Calculated properties

crystal; case; functional; remark; result
TiN(100) (clean surface); "reaction [C6H5O3P]H* + MoCl5 → [C6H5O3P]MoCl4* + HCl at a full inhibitor layer of phenylphosphonic acid (bound by PhPO3H2 → PC6H6O3* + ½ H2; 4.5 per nm²), less one molecule per cell,, lateral cell area 1.78 nm², under 10 Pa of gas"; transition-state theory on r2SCAN+rVV10; "not checked against measurements; an unconfirmed saddle; each molecule is taken to wait as the bound ion; the adsorbed precursor is ionized, so this holds only at about one per cell; with estimated vibrations"; "log10 of the prefactor of the reaction from the adsorbed state in s⁻¹ (400 °C) 10.8; log10 of the rate constant of the reaction from the adsorbed state in s⁻¹ (400 °C) -5.2"
clean amorphous Al₂O₃; reaction Ru(PhEt)(Et-chd) → Ru(PhEt)* + Et-chd (Ru(PhEt)(Et-chd) = (1-ethyl-1,4-cyclohexadiene)(ethylbenzene)ruthenium), 1.11 nm² supercell; r2SCAN+rVV10; one patch of a glass that a learned potential made; length of the new Ru-O bond in the product 2.16 Å
bare Cu(111); "reaction [C8H17O3P]H* + HfCp(NMe2)3 → [C8H17O3P]Hf(C5H5)(NMe2)2* + HNMe2 (HfCp(NMe2)3 = (cyclopentadienyl)tris(dimethylamido)hafnium) at a full inhibitor layer of octylphosphonic acid (bound by OctPO3H2 → PC8H18O3* + ½ H2; 5.4 per nm²), 1.48 nm² cell, gas at 10 Pa"; transition-state theory on r2SCAN+rVV10; "not checked against measurements; from a constrained structure, not a true saddle; the final products' energy is unknown; with estimated vibrations"; "log10 of the net rate per site in s⁻¹, ignoring competing reactions (150 °C) -122.7; log10 of the net rate per site in s⁻¹, ignoring competing reactions (250 °C) -99.8; log10 of the net rate per site in s⁻¹, ignoring competing reactions (350 °C) -84.1"
Ru (0001), bare; "reaction [C2H3O2]* + HfI4 → I* + [C2H3O2]HfI3* at a full inhibitor layer of acetic acid (bound by AcOH → C2H3O2* + ½ H2; 7.6 per nm²), lateral cell area 1.57 nm², under 10 Pa of gas"; transition-state theory on r2SCAN+rVV10; "not checked against measurements; with estimated vibrations"; log10 of the prefactor of the reaction from the adsorbed state in s⁻¹ (250 °C) 12.4